Within PBEsol ΔSCF on HSE06 geometries, a Si atom (bonded to 3 O at 1.60 to 1.64 Å and 1 Si at 2.38 Å; 1.3 Å from the defect's centre; 2.2 Å into the amorphous SiO2 from the interface) at an O vacancy (charge 0; 2.2 Å into the amorphous SiO2 from the interface) in a stack of SiO2 on Si(111) (remark: atoms' shifts narrowly missed their lab check; one small model of the interface; the frozen core made Si's shifts 12% too large in test molecules) is found to have a core-level Si 2p binding-energy shift (relative to the same atom without the defect) of -0.61 eV, an initial-state part of the Si 2p shift (relative to the same atom without the defect) of -0.20 eV and a final-state (screening) part of the Si 2p shift (relative to the same atom without the defect) of -0.41 eV.